Q: What does r2SCAN+rVV10 give for In3ThCl7 [No. 8]?
A: The average In Bader charge is 0.81 e, the average Th Bader charge is 2.61 e and the average Cl Bader charge is -0.72 e.

Q: What does r2SCAN meta-GGA give for Hf6CuGa2 [No. 189]?
A: The bulk modulus B_0 is 128 GPa.